| Crystal | Symmetry | Method | Result |
|---|---|---|---|
| Cu2PdTe6 | P-31m | r2SCAN+rVV10 | Pd quadrupolar coupling magnitude 25.2 MHz; highest nuclear quadrupole resonance frequency of palladium 7.56 MHz; V_zz at the Te nucleus 14.1 ×10²¹ V/m²; (V_xx − V_yy)/V_zz at the Te site 0.41 |
| Hf2Ni3Zn2 | R-3m | r2SCAN | Zn quadrupolar coupling magnitude 12.8 MHz; highest nuclear quadrupole resonance frequency of zinc 3.85 MHz |
| La2Co3CuGe4 | P-4m2 | r2SCAN | Cu quadrupolar coupling magnitude 1.93 MHz; highest nuclear quadrupole resonance frequency of copper 0.963 MHz |
| Y2Rh2Ge | C2/c | r2SCAN | Ge quadrupolar coupling magnitude 25.2 MHz; highest nuclear quadrupole resonance frequency of germanium 4.14 MHz |
| Na2NbI6 | R-3 | r2SCAN+rVV10 | Nb quadrupolar coupling magnitude 92.9 MHz; highest nuclear quadrupole resonance frequency of niobium 15.5 MHz; V_zz at the I nucleus 27.4 ×10²¹ V/m²; (V_xx − V_yy)/V_zz at the I site 0.44; I quadrupolar coupling magnitude 455 MHz; highest nuclear quadrupole resonance frequency of iodine 132 MHz |
| Cu6Zn8Al | R-3 | r2SCAN | Al quadrupolar coupling magnitude 15.3 MHz; highest nuclear quadrupole resonance frequency of aluminum 4.58 MHz |
| Y6SbP3S2 | C2/m | r2SCAN | S quadrupolar coupling magnitude 1.09 MHz; highest nuclear quadrupole resonance frequency of sulfur 0.558 MHz |
| VCu | P21/m | r2SCAN | Cu quadrupolar coupling magnitude 3.73 MHz; highest nuclear quadrupole resonance frequency of copper 2.06 MHz |
| Sr2CuAuSb2 | P-6m2 | r2SCAN+rVV10 | Cu quadrupolar coupling magnitude 36.6 MHz; highest nuclear quadrupole resonance frequency of copper 18.3 MHz |
| BaIrInSn | R3m | r2SCAN | In quadrupolar coupling magnitude 185 MHz; highest nuclear quadrupole resonance frequency of indium 30.8 MHz; V_zz at the Sn nucleus 16.9 ×10²¹ V/m²; (V_xx − V_yy)/V_zz at the Sn site 0.00 |
| MnAuAsO | P4/nmm | r2SCAN | As quadrupolar coupling magnitude 31.7 MHz; highest nuclear quadrupole resonance frequency of arsenic 15.9 MHz; V_zz at the O nucleus -5.32 ×10²¹ V/m²; (V_xx − V_yy)/V_zz at the O site 0.00; O quadrupolar coupling magnitude 3.29 MHz; highest nuclear quadrupole resonance frequency of oxygen 0.988 MHz |
| CsLi3(NO3)4 | R32 | r2SCAN | Li quadrupolar coupling magnitude 0.058 MHz; highest nuclear quadrupole resonance frequency of lithium 0.029 MHz |
| Ca2Rh3CuSb4 | P-4m2 | r2SCAN | Cu quadrupolar coupling magnitude 2.19 MHz; highest nuclear quadrupole resonance frequency of copper 1.09 MHz |
| K4AuO4 | I4/m | r2SCAN | O quadrupolar coupling magnitude 7.88 MHz; highest nuclear quadrupole resonance frequency of oxygen 2.32 MHz |
| CaCoRhB2 | I-4m2 | r2SCAN | Co quadrupolar coupling magnitude 16.1 MHz; highest nuclear quadrupole resonance frequency of cobalt 3.45 MHz; V_zz at the Rh nucleus 11.1 ×10²¹ V/m²; (V_xx − V_yy)/V_zz at the Rh site 0.00; V_zz at the B nucleus 1.18 ×10²¹ V/m²; (V_xx − V_yy)/V_zz at the B site 0.04 |
| Hf4Ni2S | C2/m | r2SCAN | S quadrupolar coupling magnitude 2.30 MHz; highest nuclear quadrupole resonance frequency of sulfur 1.26 MHz |